DFT results

intermetallic Pd4Ag3 [R-3m], (10-17)-oriented surface by r2SCAN (remark: on (10−17), next to Ag and Pd) → O2 dissociated-state energy with the fragments next to each other (r2SCAN meta-GGA) -1.86 eV